Computed values

DFT (PBEsol) run on B2CS (R3m) finished: lowest Γ-point phonon frequency excluding acoustic modes (imaginary reported as negative) = 276.2 1/cm, average ε∞ = 8.252
r2SCAN+D3(BJ) run on Hg (#191), +1.6% uniaxial strain along [0001], other dimensions held finished: mean carrier speed at the Fermi energy = 9.833 10⁵ m/s
RPBE run on Li₂NbBiO₆ (#146) (remark: doubtful: it includes the strain energy of another functional's geometry) finished: formation energy per atom = -1.7 eV atom⁻¹
revTPSS run on AlTaO₄ (#88) finished: theoretical band-gap energy = 3.6 eV